Calculated properties

## Ti2Fe21B6 (space group Fm-3m)
r2SCAN meta-GGA results
number of electrons in occupied 3d states per Ti atom: 2.9
Ti 3d-band center vs. EF (occupied states): -2.10 eV
number of electrons in occupied 3d states per Fe atom: 6.7
Fe 3d-band center vs. EF (occupied states): -2.82 eV
number of electrons in occupied 2p states per B atom: 3.0
B 2p-band center vs. EF (occupied states): -4.35 eV

## K2MgMnF6 (space group Fm-3m)
r2SCAN+U results
mean atomic volume: 13.6 Å^3/atom

## O3PbZr (space group I4/mcm, #140)
r2SCAN meta-GGA results
mh* (ab plane): 1.1 m_0
hole effective mass along the c axis: 0.57 m_0

## CIn2NSc4 (space group P-3m1, #164)
r2SCAN meta-GGA results
number of electrons in occupied 2p states per C atom: 3.5
C 2p-band center vs. EF (occupied states): -2.15 eV
number of electrons in occupied 2p states per N atom: 4.2
N 2p-band center vs. EF (occupied states): -4.08 eV

## C13H14N4S (space group Pc)
r2SCAN+rVV10 shifted to the HSE06 gap results
refractive index n for 589 nm light polarised almost normal to the a–b plane: 1.79
refractive index nb at 589 nm: 1.79
refractive index at 589 nm in a direction 3° from the a axis: 1.93

## AgLaSrZn (space group F-43m, #216)
r2SCAN meta-GGA results
avg. Bader vol. (Sr): 20.2 Å^3
avg. Bader vol. (La): 26.9 Å^3
avg. Bader vol. (Ag): 33.7 Å^3
avg. Bader vol. (Zn): 31.0 Å^3

## Fe2Ni (space group Pnma)
r2SCAN meta-GGA results
ρλ product along the least favorable axis: 12.1 ×10⁻¹⁶ Ω m²
current spin polarization: 77 %

## MgTa4Pt5 (space group P4/mmm)
r2SCAN meta-GGA results
calculated band gap including spin-orbit coupling: 0.00 eV